DFT results

EuFe$_{2}$As$_{2}$ in I4/mmm, No. 139 by r²SCAN → thermal pressure at 300 K (a) 2.9 MPa/K, thermal pressure at 300 K (b) 2.9 MPa/K, thermal pressure at 300 K (c) 2.4 MPa/K
Ba$_{2}$Nb$_{5}$O$_{9}$ in P4/mmm, No. 123 by r²SCAN → thermal pressure at 300 K (a) 4.3 MPa/K, thermal pressure at 300 K (b) 4.3 MPa/K, thermal pressure at 300 K (c) 3.7 MPa/K
V$_{3}$SiC in Cmcm, No. 63 by r²SCAN → thermal pressure at 300 K (a) 3.6 MPa/K, thermal pressure at 300 K (b) 5.3 MPa/K, thermal pressure at 300 K (c) 4.8 MPa/K
YPd$_{2}$Si$_{2}$ in I4/mmm, No. 139 by r²SCAN → thermal pressure at 300 K (a) 4.4 MPa/K, thermal pressure at 300 K (b) 4.4 MPa/K, thermal pressure at 300 K (c) 4.0 MPa/K
benitoite-type BaSnSi3O9 by r²SCAN → thermal pressure at 300 K (a) 1.1 MPa/K, thermal pressure at 300 K (b) 1.1 MPa/K, thermal pressure at 300 K (c) 0.49 MPa/K
Zr$_{5}$Sb$_{4}$ in P6$_{3}$/mcm, No. 193 by r²SCAN → thermal pressure at 300 K (a) 3.4 MPa/K, thermal pressure at 300 K (b) 3.4 MPa/K, thermal pressure at 300 K (c) 4.0 MPa/K
wurtzite CdS by r²SCAN+rVV10 → thermal pressure at 300 K (a) 0.55 MPa/K, thermal pressure at 300 K (b) 0.55 MPa/K, thermal pressure at 300 K (c) 0.51 MPa/K
CaZn$_{5}$ in P6/mmm, No. 191 by r²SCAN → thermal pressure at 300 K (a) 4.4 MPa/K, thermal pressure at 300 K (b) 4.4 MPa/K, thermal pressure at 300 K (c) 4.4 MPa/K
BaCu$_{2}$O$_{3}$ in Cmmm, No. 65 by r²SCAN → thermal pressure at 300 K (a) 3.5 MPa/K, thermal pressure at 300 K (b) 2.3 MPa/K, thermal pressure at 300 K (c) 2.8 MPa/K
La2Pd2O5 in P42/m by r²SCAN → thermal pressure at 300 K (a) 3.6 MPa/K, thermal pressure at 300 K (b) 3.6 MPa/K, thermal pressure at 300 K (c) 3.8 MPa/K
Ti$_{2}$Ge$_{3}$Si in C222$_{1}$, No. 20 by r²SCAN → thermal pressure at 300 K (a) 4.1 MPa/K, thermal pressure at 300 K (b) 4.1 MPa/K, thermal pressure at 300 K (c) 4.9 MPa/K
beta-Si$_{3}$N$_{4}$ by r²SCAN → thermal pressure at 300 K (a) 0.77 MPa/K, thermal pressure at 300 K (b) 0.77 MPa/K, thermal pressure at 300 K (c) 1.0 MPa/K
CaCuO$_{2}$ in P4/mmm, No. 123 by r²SCAN → thermal pressure at 300 K (a) 4.7 MPa/K, thermal pressure at 300 K (b) 4.7 MPa/K, thermal pressure at 300 K (c) 5.3 MPa/K
Ag2CuSbS4 in I-42m by r²SCAN → thermal pressure at 300 K (a) 1.4 MPa/K, thermal pressure at 300 K (b) 1.4 MPa/K, thermal pressure at 300 K (c) 1.5 MPa/K
scheelite ZrGeO$_{4}$ by r²SCAN → thermal pressure at 300 K (a) 3.1 MPa/K, thermal pressure at 300 K (b) 3.1 MPa/K, thermal pressure at 300 K (c) 3.3 MPa/K
Cu$_{2}$HgSnS$_{4}$ in I$\bar{4}$2m, No. 121 by r²SCAN → thermal pressure at 300 K (a) 2.1 MPa/K, thermal pressure at 300 K (b) 2.1 MPa/K, thermal pressure at 300 K (c) 1.9 MPa/K
MoN in P6$_{3}$/mmc, No. 194 by r²SCAN → thermal pressure at 300 K (a) 8.2 MPa/K, thermal pressure at 300 K (b) 8.2 MPa/K, thermal pressure at 300 K (c) 6.9 MPa/K
2H-MoS2 in P63/mmc by r²SCAN+rVV10 → thermal pressure at 300 K (a) 1.9 MPa/K, thermal pressure at 300 K (b) 1.9 MPa/K, thermal pressure at 300 K (c) 0.47 MPa/K
γ-InSe by r²SCAN+rVV10 → thermal pressure at 300 K (a) 0.96 MPa/K, thermal pressure at 300 K (b) 0.96 MPa/K, thermal pressure at 300 K (c) 0.63 MPa/K
epsilon-Ag$_{3}$Sn in Pmmn, No. 59 by r²SCAN → thermal pressure at 300 K (a) 6.2 MPa/K, thermal pressure at 300 K (b) 6.4 MPa/K, thermal pressure at 300 K (c) 6.1 MPa/K
Sc$_{5}$Sn$_{3}$ in P6$_{3}$/mcm, No. 193 by r²SCAN → thermal pressure at 300 K (a) 2.6 MPa/K, thermal pressure at 300 K (b) 2.6 MPa/K, thermal pressure at 300 K (c) 2.4 MPa/K
Cu3SbSe4 in I-42m by r²SCAN → thermal pressure at 300 K (a) 2.1 MPa/K, thermal pressure at 300 K (b) 2.1 MPa/K, thermal pressure at 300 K (c) 2.1 MPa/K
Rh2CoSn in I4/mmm by r²SCAN → thermal pressure at 300 K (a) 5.2 MPa/K, thermal pressure at 300 K (b) 5.2 MPa/K, thermal pressure at 300 K (c) 6.3 MPa/K
Mg$_{2}$SnSiN$_{4}$ in I$\bar{4}$2m, No. 121 by r²SCAN → thermal pressure at 300 K (a) 1.9 MPa/K, thermal pressure at 300 K (b) 1.9 MPa/K, thermal pressure at 300 K (c) 2.0 MPa/K